compound & space group & functional & calculated bandgap energy [eV] \\
\hline
NbPb$_7$Sn$_8$Te$_{16}$ & Cm & r2SCANh & 0.46 \\